hexafluorobutadiene adsorbed on bare TiN(111), ending in Ti, coverage 1.08 per nm², intact
functional: vdW-DF2
remark: at best metastable, as a reacted form is lower in r2SCAN+rVV10
length of the shortest adsorbate-to-surface F-Ti bond: 2.38 angstrom